Simulation summary

* AuCdRbS₂ [P2/c, No. 13]: r2SCAN+rVV10 effective mass of holes at 5° to the bc-plane normal 0.68 m_e, hole mass along the b-axis 0.84 m_e, hole effective mass at 5° from the c axis 2.1 m_e
* CrW₆Ti [P4/mmm, No. 123]: r2SCAN interband contribution to ε2 at 0.5 eV 59, interband contribution to ε2 at 0.75 eV 41, interband contribution to ε2 at 1 eV 40, interband contribution to ε2 at 1.25 eV 36, interband contribution to ε2 at 1.5 eV 32, interband contribution to ε2 at 2 eV 26
* AlCoFe₂ [Pmmm, No. 47]: r2SCAN optical reflectivity R at 450 nm 51 %, optical reflectivity R at 550 nm 50 %, optical reflectivity R at 633 nm 55 %, optical reflectivity R at 650 nm 56 %
* Ba2NpVO6 [Fm-3m]: r2SCAN total magnetic moment per atom 0.0 Bohr magnetons per atom
* Zn₄ScCa₃ [P4/mmm, No. 123]: r2SCAN rigidity modulus 31.1 GPa, E 75.7 GPa, Poisson ratio (ν) 0.22, ρ 3.91 g/cm3, B 44.7 GPa, universal anisotropy index A^U 0.62
* CeK₂S₃ [C2/m, No. 12]: r2SCAN+rVV10 nearest-neighbour bond length d(Ce–S) 2.75 Å, nearest-neighbour bond length d(K–S) 3.03 Å
* W₂ZnO₆ [Cc, No. 9]: r2SCAN+U effective mass of electrons at an angle of 6° to the crystallographic c axis 1.8 m_e, effective electron mass in the b direction 2.1 m_e, effective mass of electrons at an angle of 6° to the normal of the (100) plane 2.8 m_e
* Rb2AgFeBr6 [Fm-3m]: r2SCAN+U+rVV10 computed band gap 0.7 eV